DFT results

monoclinic HfTaSe4 (#12) | r²SCAN+rVV10 | states at Fermi level with spin-orbit coupling 0.35 per eV per atom
hexagonal yttrium monotelluride (#187) | r²SCAN+rVV10 | states at the Fermi level per eV per atom of its element (Y 4d) 0.50 | states at the Fermi level per eV per atom of its element (Te 5s) 0.003 | states at the Fermi level per eV per atom of its element (Te 5p) 0.027